Crystal, Case, Method, Remark, "Cu 2p3/2 core-level binding energy (CLBE, Fermi-level reference, aligned to one measured peak) [eV]", Cu 2p3/2 relative binding energy (substrate line set to zero) [eV], Initial-state contribution to the substrate-referenced copper 2p3/2 binding-energy shift [eV], Cu 2p3/2 core-level shift from the substrate line (final-state part only) [eV]
adsorbate-free Cu (111) facet, "surface Cu atom (bonded to 9 Cu, and to Al and Cl of the adsorbate; 0.1 Å above the adsorbate-free surface's top heavy atom) beside reacted Al2Cl6 (split into Al2Cl5 (on Cu) and Cl (on Cu)), coverage 1.14 per nm²", r²SCAN ΔSCF on r²SCAN+rVV10 geometries, "its lab check passed, but had no case like this; other products may be lower", 932.73, -0.07, -0.13, 0.06